First-principles data

Formula, Space group, System, Functional, Remark, Result
ZnHgSe2, Cmmm, -, r²SCAN+D3(BJ), doubtful: it includes the strain energy of another functional's geometry, formation energy -0.48 eV per atom
Fe2Co3Ni intermetallic, "P4mm, tetragonal", -, DFT-r2SCAN, -, formation energy -0.03 eV per atom
FeIr7 intermetallic, "Fm-3m, cubic", P = 20 GPa, HISS, not the ground state, wavenumber of the lowest-lying optical phonon at the Brillouin zone centre (negative if imaginary) 113.0 cm^-1
indium vanadate, "I41/a, tetragonal", -, DFT-PBEsol, -, theoretical E_gap 1.63 eV